Calculated properties

Ba6Nb2O11 [P1], holes by r2SCAN with spin–orbit coupling (remark: The holes are so heavy that they may hop rather than move in bands, which the calculation assumes) -> Seebeck coefficient at 300 K (doping 1e+18 per cm³) 752 μV/K, Seebeck coefficient at 300 K (doping 1e+19 per cm³) 553 μV/K, Seebeck coefficient at 300 K (doping 1e+20 per cm³) 354 μV/K, Seebeck coefficient at 300 K (doping 1e+21 per cm³) 147 μV/K
In4GeS4 [Pa-3], holes by r2SCAN with spin–orbit coupling -> Seebeck coefficient at 300 K (doping 1e+21 per cm³) 46 μV/K
orthorhombic CaInBr3 [Cmcm, No. 63], holes by r2SCAN with spin–orbit coupling -> Seebeck coefficient at 300 K (doping 1e+21 per cm³) 57 μV/K
orthorhombic BaMg5Si3 [Cmcm, No. 63], negative charge carriers (e⁻) by r2SCAN with spin–orbit coupling (remark: The undoped crystal's own electrons and holes change the coefficient by 10 μV/K or more up to 10¹⁹ per cm³ at 300 K, up to 10²⁰ at 600 K and up to 10²⁰ at 900 K, and the second set's often at heavier doping and lower temperature too. Those values, of which some even have their sign reversed, hang on the overlap, and on giving electrons and holes the same relaxation time. r2SCAN can close a real gap. HSE06 gives these bands a gap of 0.07 eV) -> Seebeck coefficient at 300 K (doping 1e+21 per cm³) -28 μV/K
HfZr2Se6 [P-3m1], holes by HSE06 with spin–orbit coupling -> Seebeck coefficient at 300 K (doping 1e+21 per cm³) 29 μV/K
orthorhombic SnSiP3 [Pnma, No. 62], holes by HSE06 with spin–orbit coupling -> Seebeck coefficient at 300 K (doping 1e+18 per cm³) 1 μV/K, Seebeck coefficient at 300 K (doping 1e+19 per cm³) 1 μV/K, Seebeck coefficient at 300 K (doping 1e+21 per cm³) -3 μV/K
Na6Ge2S7 [C2/c], holes by r2SCAN with spin–orbit coupling (remark: The holes are so heavy that they may hop rather than move in bands, which the calculation assumes) -> Seebeck coefficient at 300 K (doping 1e+21 per cm³) 132 μV/K
triclinic Ba2B10O17 [P-1, No. 2], negative charge carriers (e⁻) by HSE06 with spin–orbit coupling -> Seebeck coefficient at 300 K (doping 1e+21 per cm³) -59 μV/K
tetragonal Ti2Pt2GaSb [I-42d, No. 122], negative charge carriers (e⁻) by HSE06 with spin–orbit coupling -> Seebeck coefficient at 300 K (doping 1e+18 per cm³) -630 μV/K, Seebeck coefficient at 300 K (doping 1e+19 per cm³) -433 μV/K, Seebeck coefficient at 300 K (doping 1e+20 per cm³) -252 μV/K, Seebeck coefficient at 300 K (doping 1e+21 per cm³) -102 μV/K
strontium carbide-II, holes by HSE06 with spin–orbit coupling -> Seebeck coefficient at 300 K (doping 1e+18 per cm³) 760 μV/K, Seebeck coefficient at 300 K (doping 1e+19 per cm³) 562 μV/K, Seebeck coefficient at 300 K (doping 1e+20 per cm³) 364 μV/K, Seebeck coefficient at 300 K (doping 1e+21 per cm³) 176 μV/K
hexagonal CsTbS2 [P6_3/mmc, No. 194], negative charge carriers (e⁻) by HSE06 -> Seebeck coefficient at 300 K (doping 1e+21 per cm³) -36 μV/K
orthorhombic LuTe3 (lutetium tritelluride) [Cmcm, No. 63], holes by r2SCAN with spin–orbit coupling (remark: The undoped crystal's own electrons and holes change the coefficient by 10 μV/K or more up to 10²⁰ per cm³ at 300 K, up to 10²¹ at 600 K and up to 10²¹ at 900 K, and the second set's often at heavier doping and lower temperature too. Those values, of which some even have their sign reversed, hang on the overlap, and on giving electrons and holes the same relaxation time. r2SCAN can close a real gap) -> Seebeck coefficient at 300 K (doping 1e+20 per cm³) -4 μV/K, Seebeck coefficient at 300 K (doping 1e+21 per cm³) -4 μV/K
orthorhombic NaB3H8 (sodium octahydrotriborate) [Pmn2_1, No. 31], holes by HSE06 with spin–orbit coupling -> Seebeck coefficient at 300 K (doping 1e+18 per cm³) 680 μV/K, Seebeck coefficient at 300 K (doping 1e+19 per cm³) 482 μV/K, Seebeck coefficient at 300 K (doping 1e+20 per cm³) 285 μV/K, Seebeck coefficient at 300 K (doping 1e+21 per cm³) 104 μV/K
hexagonal ScAl3C3 [P6_3/mmc, No. 194], holes by HSE06 with spin–orbit coupling -> Seebeck coefficient at 300 K (doping 1e+21 per cm³) 32 μV/K
orthorhombic ScNiSi3 [Cmmm, No. 65], negative charge carriers (e⁻) by r2SCAN with spin–orbit coupling (remark: The undoped crystal's own electrons and holes change the coefficient by 10 μV/K or more up to 10²¹ per cm³ at 300 K, up to 10²¹ at 600 K and up to 10²¹ at 900 K, and the second set's often at heavier doping and lower temperature too. Those values, of which some even have their sign reversed, hang on the overlap, and on giving electrons and holes the same relaxation time) -> Seebeck coefficient at 300 K (doping 1e+18 per cm³) 2 μV/K, Seebeck coefficient at 300 K (doping 1e+19 per cm³) 2 μV/K, Seebeck coefficient at 300 K (doping 1e+20 per cm³) 2 μV/K, Seebeck coefficient at 300 K (doping 1e+21 per cm³) 4 μV/K
monoclinic B2S3 (boron sulfide) [P2_1/c, No. 14], holes by r2SCAN with spin–orbit coupling -> Seebeck coefficient at 300 K (doping 1e+18 per cm³) 567 μV/K, Seebeck coefficient at 300 K (doping 1e+19 per cm³) 369 μV/K, Seebeck coefficient at 300 K (doping 1e+20 per cm³) 174 μV/K, Seebeck coefficient at 300 K (doping 1e+21 per cm³) 47 μV/K
rhombohedral Sb2TeSe2 [R-3m, No. 166], negative charge carriers (e⁻) by HSE06 with spin–orbit coupling -> Seebeck coefficient at 300 K (doping 1e+19 per cm³) -188 μV/K
monoclinic Rb6AlSb3 [P2_1/m, No. 11], holes by HSE06 with spin–orbit coupling -> Seebeck coefficient at 300 K (doping 1e+21 per cm³) 15 μV/K
LiH3As2O7 [C2/m], holes by HSE06 with spin–orbit coupling (remark: The holes are so heavy that they may hop rather than move in bands, which the calculation assumes) -> Seebeck coefficient at 300 K (doping 1e+18 per cm³) 728 μV/K, Seebeck coefficient at 300 K (doping 1e+19 per cm³) 530 μV/K, Seebeck coefficient at 300 K (doping 1e+20 per cm³) 333 μV/K, Seebeck coefficient at 300 K (doping 1e+21 per cm³) 151 μV/K
trigonal Hg3SiS2F6 [P-3m1, No. 164], holes by HSE06 with spin–orbit coupling -> Seebeck coefficient at 300 K (doping 1e+18 per cm³) 690 μV/K, Seebeck coefficient at 300 K (doping 1e+19 per cm³) 492 μV/K, Seebeck coefficient at 300 K (doping 1e+20 per cm³) 294 μV/K, Seebeck coefficient at 300 K (doping 1e+21 per cm³) 109 μV/K
orthorhombic AuTe2Cl [Cmcm, No. 63], negative charge carriers (e⁻) by HSE06 with spin–orbit coupling -> Seebeck coefficient at 300 K (doping 1e+18 per cm³) 6 μV/K, Seebeck coefficient at 300 K (doping 1e+19 per cm³) 4 μV/K, Seebeck coefficient at 300 K (doping 1e+20 per cm³) -8 μV/K
double perovskite cesium sodium lanthanum chloride, negative charge carriers (e⁻) by r2SCAN with spin–orbit coupling (remark: The electrons are so heavy that they may hop rather than move in bands, which the calculation assumes) -> Seebeck coefficient at 300 K (doping 1e+21 per cm³) -338 μV/K
triclinic Sb2S3 (antimony sulfide) [P-1, No. 2], negative charge carriers (e⁻) by r2SCAN with spin–orbit coupling -> Seebeck coefficient at 300 K (doping 1e+21 per cm³) -36 μV/K
monoclinic C4H10CuIN2 [C2/m, No. 12], holes by HSE06 with spin–orbit coupling -> Seebeck coefficient at 300 K (doping 1e+18 per cm³) 666 μV/K, Seebeck coefficient at 300 K (doping 1e+19 per cm³) 467 μV/K, Seebeck coefficient at 300 K (doping 1e+20 per cm³) 270 μV/K, Seebeck coefficient at 300 K (doping 1e+21 per cm³) 80 μV/K